First-principles data

- Bi1 Br5 Cd1 Cl1 Rb1 [P1, no. 1]: DFT-PBEsol ΔH$_{mix}$ relative to RbCdBiBr$_{6}$ (P312) and RbCdBiCl$_{6}$ (P312) -0.290 meV/atom